r2SCAN gives SrPtTeO6 [P312] (at 300 K) a median group velocity of heat-carrying phonons along the direction of lowest thermal conductivity of 1.4 km/s and a median lifetime of heat-carrying phonons along the direction of lowest thermal conductivity of 18 ps.
r2SCAN+rVV10 predicts that chalcopyrite ZnSnAs2 [I-42d] (at 300 K) has a median heat-carrier MFP of 240 nm, a median phonon group velocity (heat-carrying modes) of 2.3 km/s and a median relaxation time of heat-carrying phonons of 99 ps.
r2SCAN gives cubic SnBaO3 [Pm-3m] a hole polaron coupling constant α of 3.5 and a Fröhlich α for electrons of 1.2.
r2SCAN gives orthorhombic IrS2 [Pnma] a frequency of the strongest IR mode of 236 1/cm, a band strength A of the most intense IR absorption of 56.8 km/mol, a total integrated IR intensity of 383 km/mol and a highest polar longitudinal optical phonon frequency of 478 1/cm.